the reaction SiCl3CH3* → SiCl2CH3* + Cl* on Si-terminated Mo5Si3(110) by rev-vdW-DF2 → length of the breaking Si-Cl bond in the transition state 2.33 Å, magnitude of the imaginary frequency at the transition state in the rigid-slab approximation 78 cm^-1, transition-state net Bader charge of the adsorbate -0.27 e, ZPE difference between transition state and initial state -0.02 eV
surface reaction SiH2Cl2* → SiH2Cl* + Cl* on silicon-terminated tetragonal WSi2(112) precovered with 4.0 N(CH3)2/nm², lateral cell area: 1.24 nm² by rev-vdW-DF2 (remark: the barrier may be too high, as the path starts above the reactants' lowest state) → length of the breaking Si-Cl bond in the transition state 2.26 Å, magnitude of the imaginary frequency at the transition state in the rigid-slab approximation 82 cm^-1, transition-state net Bader charge of the adsorbate -0.42 e, ZPE difference between transition state and initial state -0.03 eV